With PET-MAD-S 1.6 (machine-learned potential), we obtain for Al$_{\mathrm{As}}$ in As1 La1 Pt1 [P6$_3$/mmc] (1/12 substitution) a substitution energy of 0.80 eV.
Calculations on Si$_{\mathrm{Sn}}$ (site 3 of 3) in Ge4 Sn3 [P-1] (1/12 substitution) with PET-MAD-S 1.6 (machine-learned potential) yield a substitution energy of 0.20 eV.
With r2SCAN, we obtain for Te$_{\mathrm{Sn}}$ in LN-type ZnSnO$_3$ (1/8 substitution) a substitution energy of 3.50 eV.
Calculations on Ge substituting for Hg in HgTe [F-43m] (1 in 16) with MACE-MPA-0+D3(BJ) (machine-learned potential) yield a substitution energy of 0.96 eV.
Calculations on C$_{\mathrm{N}}$ (next to 1 Al and 3 Ga) in ordered Ga$_{0.75}$Al$_{0.25}$N [Pmm2] (1/16 substitution) with MACE-MPA-0+D3(BJ) (machine-learned potential) yield a substitution energy of 3.07 eV.
With PBEsol, we obtain for Si$_{\mathrm{Al}}$ (next to 2 Al and 6 Cu) in Al3 Ca2 Cu7 [P2/m] (1/6 substitution) a substitution energy of -0.19 eV.
With HSE06, we obtain for Mo substituting for Ti (site 4 of 4) in HfTi7N8 [C2/m] (1 in 21) (remark: doubtful: the cells may differ in a second way, such as a distortion that only some of them made, so their differences needn't come from the stated change) a substitution energy of 2.98 eV.
With r2SCAN, we obtain for Zn$_{\mathrm{Al}}$ (site 2 of 2) in Al2 As1 B4 N5 [R3] (1/8 substitution) a substitution energy of 3.47 eV.
With PBEsol, we obtain for Cd$_{\mathrm{Pd}}$ in Cu2 Hf2 Pd1 [P4/mbm] (1/6 substitution) a substitution energy of 0.88 eV.
Calculations on Nb$_{\mathrm{W}}$ in δ-WC (1/18 substitution) with HSE06 yield a substitution energy of 0.04 eV.
With r2SCAN, we obtain for Si$_{\mathrm{O}}$ (next to 1 In and 2 Ta) in wolframite InTaO$_4$ [P2/c] (1/16 substitution) a substitution energy of 8.03 eV.
With LDA, we obtain for Cd$_{\mathrm{Ga}}$ (site 4 of 4) in Al2 B1 Ga4 P7 [R3m] (1/16 substitution) (remark: doubtful: it includes the strain energy of another functional's geometry) a substitution energy of 1.85 eV.
Calculations on Si$_{\mathrm{P}}$ in Co1 P1 Se1 [Pca2$_1$] (1/8 substitution) with r2SCAN yield a substitution energy of 1.36 eV.
With r²SCAN+rVV10, we obtain for Cu$_{\mathrm{Ge}}$ in spinel Ni$_2$GeO$_4$ (1/8 substitution) (remark: doubtful) a substitution energy of 4.27 eV.
Calculations on Ge substituting for B in In3BN4 [P-43m] (1 in 8) with PBEsol yield a substitution energy of 0.16 eV.
With PBEsol, we obtain for Mn substituting for Mg in MgVO3 [Cmcm] (1 in 6) a substitution energy of 2.98 eV.
With r2SCAN, we obtain for In$_{\mathrm{Zn}}$ (site 2 of 2) in ordered Cd$_{0.4}$Zn$_{0.6}$S [C2] (1/9 substitution) a substitution energy of 1.74 eV.
Calculations on Te$_{\mathrm{Se}}$ (site 1 of 2) in a sheet of Pt3 S2 Se4 (1/12 substitution) with PBEsol yield a substitution energy of 0.17 eV.
Calculations on H$_{\mathrm{O}}$ (4-fold site) in GdFeO3-type LaTiO$_3$ (1/24 substitution) with MACE-MPA-0 (machine-learned potential) yield a substitution energy of 5.03 eV.
With MS-PBEl, we obtain for Au$_{\mathrm{Mg}}$ in Ag1 Mg2 Pt9 [P4/mmm] (1/8 substitution) (remark: doubtful: it includes the strain energy of another functional's geometry) a substitution energy of 2.77 eV.
Calculations on Cd$_{\mathrm{In}}$ (site 1 of 3) in Ga3 In3 P2 Sb4 [Cm] (1/9 substitution) with r2SCAN yield a substitution energy of 0.50 eV.
With r2SCAN, we obtain for Mo$_{\mathrm{Nb}}$ in F6 Ga1 Nb1 [P312] (1/6 substitution) (remark: doubtful: it includes the strain energy of another functional's geometry) a substitution energy of 4.30 eV.
With PBEsol, we obtain for Zn$_{\mathrm{Pt}}$ in A15 Mo$_3$Pt [Pm-3n] (1/8 substitution) a substitution energy of 0.50 eV.
With PET-OMAD-S (machine-learned potential), we obtain for Au$_{\mathrm{Zn}}$ in Al1 Ca1 Zn1 [C2/m] (1/12 substitution) a substitution energy of -1.10 eV.